According to r2SCAN-D4/SMD//B3LYP-D4, HF-assisted hydrolysis of the Si-Br bond of SiH$_{2}$(SiH$_{3}$)-Br (cluster model of halogen-etched Si) in water (extra explicit waters: 3, etchant: 1 M, mechanism: associative) (remark: this method missed its lab check) has a G(reactant complex) − G(separated reactants) at 25 °C of 28.4 kJ mol⁻¹, a ΔG(separated reactants → intermediate adduct) at 25 °C of 13.5 kJ mol⁻¹, a free energy at 25 °C of the transition state TS2 for Si–Br cleavage with 2-fold H transfer relative to the reactants at infinite separation of 12.1 kJ mol⁻¹ and a G(product complex) − G(separated reactants) at 25 °C of -9.4 kJ mol⁻¹.
According to ωB97M-V/SMD//B3LYP-D4 with no outer waters, aqueous [MoF5(OH)]⁻ (octahedral, doublet) has a lowest Mo–F bond order (Wiberg) of 0.58, a max. WBI(Mo–F) of 0.64 and a Mo–OH Wiberg bond index of 1.16.